Calculated properties

With r²SCAN with HSE06 band edges, we obtain for a P atom occupying a Si lattice site (PSi) in HgCu2SiSe4 (space group Pmn2_1, no. 31) (Δμ at the growth limit of lowest defect ΔH_f) an E_form (E_F at midgap) of 1.07 eV.
With r²SCAN+U, we obtain for the (13-1) surface of Mg2Mn(PO4)2 (space group P21/c) (ending in O over O, O and O) an out-of-plane displacement of outer oxygen atoms (positive away from the slab centre) of -0.28 Å.
Calculations on a La atom occupying a Hg lattice site (LaHg) in stannite HgCu2SiTe4 (space group I-42m, no. 121) with r²SCAN+rVV10 with HSE06 band edges yield an E(+/0) - E_VBM of 0.84 eV and an E_CBM - E(+/0) of 0.01 eV.
With PBE0, we obtain for Si on Hf's site next to Ti on Hf's site in HfSiO4 (space group I41/amd) (remark: Si_Hf–Ti_Hf(-4) may not be converged) an E(3−/4−) - E_VBM of 7.01 eV.
With r²SCAN with HSE06 band edges, we obtain for a F atom occupying an O lattice site (FO) in PbAs2O6 (space group P-31m, no. 162) a 300 K emission peak width (FWHM) for capture of a VBM hole by the -1 charge state of 0.75 eV.
Calculations on the (010) surface of Pd7Mn (space group Cmmm, no. 65) (top layer 2 Pd, then MnPd) with r2SCAN yield an electron work function of 4.51 eV.
With r²SCAN with HSE06 band edges, we obtain for Zn at an interstitial site (Zn(i)) in zinc-blende Ge0.5Si0.5 (remark: further charges may be stable) a number of unpaired electrons in the +1 charge state of 1 and a number of unpaired electrons in the 0 charge state of 0.00.
Calculations on the (310) surface of GaCu2PrSr2O7 (space group Ima2, no. 46) (top layer Cu, then Cu and Sr, from the bulk band edges) with r2SCAN (remark: 4f levels left out) yield an electron affinity of 4.23 eV.
Calculations on NpHBr5 (space group C2/c) with r²SCAN+rVV10 yield an exfoliation energy of 11.1 meV Å⁻², an energy of exfoliation of 52 meV/atom, a monolayer ionization energy of 6.94 eV and a single-layer electron affinity of 5.65 eV.
With r²SCAN+U, we obtain for the (011) surface of Sr2Cr3O8 (space group P-1) (ending in O over O and SrCr) a surface energy of 0.75 J m⁻².
Calculations on the (130) surface of NiTi4C2 (space group Cmcm, no. 63) (top layer TiNi, then 2 Ti) with r2SCAN yield an out-of-plane displacement of outer titanium atoms (positive away from the slab centre) of -0.12 Å and an out-of-plane displacement of outer nickel atoms (positive away from the slab centre) of -0.17 Å.
Calculations on a Cl atom occupying an O lattice site (ClO) in schafarzikite-type MgSb2O4 (site multiplicity 8, Wyckoff letter h, frac. coords 0.13 0.4 0) with r²SCAN with HSE06 band edges (remark: further charges may be stable) yield a number of unpaired electrons in the +1 charge state of 0.00 and a number of unpaired electrons in the 0 charge state of 1.
Calculations on a F atom occupying a S lattice site (FS) in 2H-molybdenum disulphide (space group P6_3/mmc, no. 194) with DD-RSH-CAM (remark: The perfect crystal gains by a distortion that a defect or a carrier set off in another calculation, so it is probably unstable at 0 K, and these numbers are for the undistorted form) yield a zero-phonon line energy E_ZPL for capture of an electron by the defect with charge +1 of 0.91 eV, a structural relaxation energy after a defect of charge +1 captures an electron of 0.36 eV, an average phonon energy for electron capture in charge state +1 of 20 meV, a Huang–Rhys factor (lower bound) for electron capture in the +1 charge state of 17.7, a classical energy barrier to non-radiative electron capture by the defect in charge state +1 of 0.21 eV and an emission peak energy for radiative electron capture in charge state +1 of 0.55 eV.
Calculations on the (110) surface of Tl3Gd (space group Pm-3m, no. 221) (top layer 2 Tl, then GdTl) with r2SCAN yield an electron work function of 3.85 eV.
With r2SCAN, we obtain for the (10-10) surface of ErSi2 (space group P6/mmm) (ending in Si over Er) an electron work function of 4.59 eV.
With r²SCAN+rVV10, we obtain for Ir2La4Te (space group R-3m, no. 166) an exfoliation energy of 48.6 meV Å⁻², an energy of exfoliation of 109 meV/atom, an exfoliation energy for a more favorable stacking order of 50.4 meV Å⁻², a monolayer density of states at the Fermi level of 0.48 per eV per atom and a monolayer work function of 2.59 eV.